At the DD-PBE0 on HSE06 geometries level, an Os interstitial defect in silicon-I (charge -1, spin 1/2, about D2d symmetry, nucleus: Si with 4 Si at 2.35 to 2.36 Å, 5.95 Å from the atom with the most spin, mean of 4 alike) shows a net spin within the atom's Voronoi cell of -0.001 electrons.